Simulation summary

Task: estimate the AM05 result for GaBNP (P3m1) (+3.6% biaxial strain in the (0001) plane) (remark: doubtful: the gap is so narrow that the bands may be inverted).
Answer: electron effective mass 0.23 mₑ

Task: estimate the PBEsol+D3(BJ) result for ZnTe (zinc telluride) (F$\bar{4}$3m, cubic) (biaxially strained by -1.5% in the (110) plane, cell otherwise fixed).
Answer: electron effective mass 0.10 mₑ
As measured, unstrained ZnTe (cubic, F-43m) has an electron mass of 0.122 m_e.